formula	space group	system	method	remark	ΔE_sub [eV]
trigonal Hf₄S₃Se₄Te	P3m1	Zr substitutional on Hf (site 2 of 4), 1 in 12	DFT (PBEsol)	doubtful: it includes the strain energy of another functional's geometry	0.0
hexagonal LaCo₄B (lanthanum cobalt boride)	P6/mmm	Zr substitutional on La (18-fold site), 1 in 6	HSE06 hybrid DFT	doubtful	-2.2
tetragonal Ca₂CoC (calcium cobalt carbide)	I4̄2d	Ti substitutional on Ca, 1 in 12	MACE-MPA-0 (machine-learned potential)	-	0.5
Ta3RhCo8	P2/m	Nb substituting for Ta (next to 10 Co and 2 Rh), 1 in 6	DFT (PBEsol)	-	0.3